[PBE0-D3(BJ)//ωB97X-D3(BJ)] gaseous GeCl3(OAc), name: (acetato)trichlorogermane (remark: not checked against measurements): vertical ionization energy = 10.56 eV, AIE = 9.85 eV, vertical first electron affinity = 0.39 eV, adiabatic electron affinity (EA_a) = 1.89 eV, anion vertical electron detachment energy (VEDE) = 3.59 eV
[one-shot HSE06 on r2SCAN+rVV10 orbitals and geometries] a free-standing (110) film of 6 cation layers cut from α-PbO2-type (Pbcn) SnO2, indexed on a 4.7 × 5.7 × 5.2 Å cell, bare (remark: not checked against measurements; the k-mesh can miss a band edge): E_vac − E_VBM averaged over both surfaces = 8.31 eV
[harmonic transition-state theory on rev-vdW-DF2] H atom transfer from adsorbed CoH(PF₃)₄ to the Si-terminated CoSi₂(111) surface, leaving Co(PF₃)₄* (remark: this method missed its lab check on barriers; the surface itself rearranges): log10 of the backward rate constant in site⁻¹ s⁻¹ at 300 °C and unit coverages = 9.9
[scalar-relativistic MP2] isolated neutral Ru–Pt diatomic system, lowest state found, impact parameter b = 0, vs. Ecm (remark: not checked against measurements; lacks spin-orbit coupling, which matters here): apsis of the collision at 30 eV = 1.416 Å, apsis of the collision at 100 eV = 1.183 Å